tetragonal ZnHg2Te3 (space group I-4m2) was studied in PBEsol (remark: doubtful), where its elastic constant C44 equals 23.55 GPa, its Voigt-Reuss-Hill Poisson ratio ν_VRH equals 0.340, its vL (polycrystal) equals 3.005 km/s, its transverse sound velocity vt of the polycrystalline aggregate equals 1.481 km/s and its Debye temperature derived from elastic moduli equals 155.5 K.
tetragonal ordered Hf2TiSi0.5Ge0.5O8 (space group P-4m2) was studied in MACE-MPA-0+D3(BJ) (machine-learned potential), where its elastic constant C44 equals 44.41 GPa, its Voigt-Reuss-Hill Poisson ratio ν_VRH equals 0.357, its vL (polycrystal) equals 6.636 km/s, its transverse sound velocity vt of the polycrystalline aggregate equals 3.128 km/s and its Debye temperature derived from elastic moduli equals 460.8 K.